Formula  Theory  Remark  Result
sodium adatom on ruthenium (0001)  RPBE  the same calculation in r2SCAN+rVV10 missed its lab check on barriers  hopping diffusion barrier in the easiest direction 0.010 eV
single Pt adatom on a 1.5% biaxially stretched Pt(111) surface  RPBE  not checked against measurements  hopping diffusion barrier in the easiest direction 0.351 eV
iron adatom on tungsten (211)  RPBE  the same calculation in r2SCAN+rVV10 missed its lab check on barriers  hopping diffusion barrier in the easiest direction 0.511 eV; hopping diffusion barrier in the second easiest direction 1.415 eV; barrier for exchange with a surface atom 1.856 eV
isolated Ag adatom on 2 ML of pseudomorphic Ag on Mo(110)  RPBE  not checked against measurements; the search for paths was incomplete; a lower route may have been missed; probably depends on the cell's size; the added element's arrangement is assumed  hopping diffusion barrier in the easiest direction 0.158 eV